Relaxed structures from a DFT study of the gas-phase ligand exchange BCl(CH3)2 + Al(CH3)3 → B(CH3)3 + Al(CH3)2Cl

They can include metastable forms and fragments. Learned potentials proposed many of the starting structures.

The reactants' complex (1 Al, 1 B, 5 C, 1 Cl and 15 H atoms, singlet), relaxed in ωB97X-D3(BJ):
23
pbc="F F F"
C 1.309 -1.705 1.323
H 1.465 -1.851 0.245
H 2.314 -1.721 1.786
H 0.74 -2.551 1.734
B 0.671 -0.325 1.657
C -0.292 0.001 2.834
H 0.34 0.157 3.73
H -0.965 -0.839 3.062
H -0.877 0.919 2.688
Cl 1.29 1.092 0.698
Al -0.278 0.574 -1.312
C -1.63 -0.448 -0.299
H -1.284 -1.387 0.166
H -2.147 0.146 0.472
H -2.406 -0.751 -1.027
C 0.988 -0.415 -2.44
H 1.927 0.144 -2.592
H 0.552 -0.576 -3.443
H 1.253 -1.412 -2.05
C -0.676 2.446 -1.735
H -1.362 2.515 -2.599
H -1.164 2.972 -0.897
H 0.23 3.016 -2.004
